Calculated properties

[Sn(H2O)5]²⁺ + C2H4NO2⁻ = [Sn(C2H4NO2)(H2O)2]⁺ + 3 H2O (aqueous), ligand, in any protonation state: glycinate; ωB97M-V/SMD//B3LYP-D4 with no outer waters (remark: this method missed its lab check; the method's mean absolute error on like measurements is 8.1 log units); log10 of the complex formation constant at 25 °C 17.5; standard Gibbs free energy change for the reaction at 25 °C -99.8 kJ/mol
aqueous complex formation ([Cu(H2O)6]^2+ + H2P2O7^2- = [Cu(H2P2O7)(H2O)5] + H2O), ligand, in any protonation state: pyrophosphate; r2SCAN-D4/SMD//B3LYP-D4 with 12 explicit outer waters (remark: the same calculation in ωB97M-V/SMD missed its lab check; the method's mean absolute error on like measurements is 1.9 log units); log10 of the complex formation constant at 25 °C 3.9
the aqueous equilibrium [Ru(H2O)6]³⁺ + C3H3N2⁻ ⇌ [Ru(C3H4N2)(OH)(H2O)4]²⁺ + H2O, ligand, in any protonation state: pyrazole; ωB97M-V/SMD//B3LYP-D4 with 12 explicit outer waters (remark: this method missed its lab check; the method's mean absolute error on like measurements is 1.8 log units); log10 of the complex formation constant at 25 °C 19.4; standard Gibbs free energy change for the reaction at 25 °C -110.5 kJ/mol
substitution of H2O in [AuCl(H2O)3]²⁺ by Cl⁻ to give [AuCl2(H2O)2]⁺ in water; PBE0-D3(BJ)/SMD//B3LYP-D4 with no outer waters (remark: the same calculation in ωB97M-V/SMD missed its lab check; the method's mean absolute error on like measurements is 8.8 log units); log10 of the complex formation constant at 25 °C 26.5
the aqueous equilibrium [In(H2O)6]³⁺ + C2H4NO2⁻ ⇌ [In(C2H4NO2)(H2O)4]²⁺ + 2 H2O, ligand, in any protonation state: acetohydroxamate; PBE0-D3(BJ)/SMD//B3LYP-D4 with 12 explicit outer waters (remark: the same calculation in ωB97M-V/SMD missed its lab check; the method's mean absolute error on like measurements is 2.2 log units); log10 of the complex formation constant at 25 °C 12.2
reaction [In(NH3)3(H2O)3]³⁺ + NH3 ⇌ [In(NH3)4(H2O)2]³⁺ + H2O in aqueous solution; LC-ωPBE-D3(BJ)/SMD//B3LYP-D4 with no outer waters (remark: the same calculation in ωB97M-V/SMD missed its lab check; the method's mean absolute error on like measurements is 8.8 log units); log10 of the complex formation constant at 25 °C 7.1
[Ru(H2O)6]3+ + C3H6NO3- = [Ru(C3H6NO3)(H2O)4]2+ + 2 H2O (aqueous), ligand, in any protonation state: L-serinate; r2SCAN-D4/SMD//B3LYP-D4 with 12 explicit outer waters (remark: the same calculation in ωB97M-V/SMD missed its lab check; the method's mean absolute error on like measurements is 1.9 log units); log10 of the complex formation constant at 25 °C 13.7
formation of [Au(C3H4N2)(OH)(H2O)2]²⁺ from [Au(H2O)4]³⁺ and C3H3N2⁻ in aqueous solution with release of H2O, ligand, in any protonation state: pyrazole; ωB97M-V/SMD//B3LYP-D4 with 12 explicit outer waters plus a DLPNO-CCSD(T) correction found without them (remark: the same calculation in ωB97M-V/SMD missed its lab check; the method's mean absolute error on like measurements is 2.3 log units); log10 of the complex formation constant at 25 °C 29.7
CH4N2O binding to [Co(H2O)6]²⁺ in water (giving [Co(CH4N2O)(H2O)5]²⁺ + H2O), ligand, in any protonation state: urea; r2SCAN-D4/SMD//B3LYP-D4 with 12 explicit outer waters (remark: the same calculation in ωB97M-V/SMD missed its lab check; the method's mean absolute error on like measurements is 1.9 log units; a structure keeps a stray imaginary mode); log10 of the complex formation constant at 25 °C 1.4
Cu(NO3)(H2O)5+ + NO3- = Cu(NO3)2(H2O)4 + H2O (aqueous), ligand, in any protonation state: nitrate; PBE0-D3(BJ)/SMD//B3LYP-D4 with 12 explicit outer waters (remark: the same calculation in ωB97M-V/SMD missed its lab check; the method's mean absolute error on like measurements is 2.2 log units); log10 of the complex formation constant at 25 °C 1.5
the aqueous equilibrium [Cr(H2O)6]³⁺ + C3H3N2⁻ ⇌ [Cr(C3H4N2)(OH)(H2O)4]²⁺ + H2O, ligand, in any protonation state: pyrazole; r2SCAN-D4/SMD//B3LYP-D4 with 12 explicit outer waters (remark: the same calculation in ωB97M-V/SMD missed its lab check; the method's mean absolute error on like measurements is 1.9 log units); log10 of the complex formation constant at 25 °C 14.4
the aqueous equilibrium [Fe(H2O)6]³⁺ + H2NSO3⁻ ⇌ [Fe(H2NSO3)(H2O)5]²⁺ + H2O, ligand, in any protonation state: sulfamate; ωB97M-V/C-PCM//B3LYP-D4 with no outer waters (remark: the same calculation in ωB97M-V/SMD missed its lab check); log10 of the complex formation constant at 25 °C 12.8